formula & symmetry & functional & average distance between Ta and its 7 nearest neighbours [angstrom] & average distance between Nb and its 7 nearest neighbours [angstrom] \\
\hline
PdTaNbS$_{4}$Se$_{2}$ & #8 & r²SCAN+D3(BJ) & 2.534 & 2.542 \\